Simulation summary

[HSE] Hf4Zr (space group I4/m): N(E) within ~0.2 eV of EF = 1.033 states/eV per atom
[GFN1-xTB (tight binding)] rhombohedral C3GeSi6 (space group R3m) (remark: without LO-TO splitting): highest Γ-point phonon frequency = 709 cm^-1